DFT results

With HSE06, we obtain for a complex of a fluorine interstitial and yttrium replacing zirconium (F_{i}–Y_{Zr}) in monoclinic zirconium oxide (#14) (remark: Y_Zr–F_i(0) can rearrange into a lower defect; the host may rearrange around Y_Zr–F_i(0); Y_Zr–F_i can rearrange into a lower defect; the host may rearrange around F_i(0); F_i can rearrange into a lower defect) an E_bind (neutral defects, positive means attraction) of 2.11 eV.
Calculations on a complex of scandium replacing hafnium and scandium replacing hafnium (ScHf–ScHf) in m-hafnium dioxide with PBE0 yield an E_bind (Sc_{Hf}^{0} + Sc_{Hf}^{0} ⇌ (Sc_{Hf}–Sc_{Hf})^{0}, positive means attraction) of 1.21 eV and an E_bind (Sc_{Hf}^{1-} + Sc_{Hf}^{1-} ⇌ (Sc_{Hf}–Sc_{Hf})^{2-}, positive means attraction) of -0.18 eV.
With HSE06, we obtain for a complex of the hafnium vacancy and tungsten replacing hafnium (VHf–WHf) in monoclinic HfZrO4 (hafnium zirconate) (#7) (compositionally ordered alloy) (remark: W_Hf–v_Hf can rearrange into a lower defect; v_Hf(0) can rearrange into a lower defect; the host may rearrange around v_Hf(0); v_Hf can rearrange into a lower defect; a level of W_Hf–v_Hf may be missing) an E_bind (neutral defects, positive means attraction) of 4.17 eV.
With HSE06, we obtain for C on O's site next to interstitial K in α-quartz SiO2 (P3221) an E_bind (E_F = E_v + E_g/2, positive means attraction) of 0.71 eV and an E_bind (neutral defects, positive means attraction) of 4.29 eV.
With PBE0, we obtain for B on Si's site next to Hf on Si's site in beta-Si3N4 (P63/m) (remark: some electrons of B_Si–Hf_Si(-3) may be the host's own; some electrons of Hf_Si(-2) may be the host's own) an E_bind (B_{Si}^{1-} + Hf_{Si}^{2-} ⇌ (B_{Si}–Hf_{Si})^{3-}, positive means attraction) of -0.45 eV.
With PBE0, we obtain for C on Al's site next to Ga on Al's site in alpha-Al2O3 (R-3c) an E_bind (C_{Al}^{3+} + Ga_{Al}^{0} ⇌ (C_{Al}–Ga_{Al})^{3+}, positive means attraction) of 0.21 eV, an E_bind (C_{Al}^{2+} + Ga_{Al}^{0} ⇌ (C_{Al}–Ga_{Al})^{2+}, positive means attraction) of 0.23 eV and an E_bind (C_{Al}^{1+} + Ga_{Al}^{0} ⇌ (C_{Al}–Ga_{Al})^{1+}, positive means attraction) of 0.17 eV.
With HSE06, we obtain for a complex of lithium replacing gallium and lithium replacing gallium (LiGa–LiGa) in beta-gallia (#12) (remark: Li_Ga–Li_Ga(-4) may not be converged) an E_bind (n-type limit, E_F = E_c, positive means attraction) of -1.49 eV.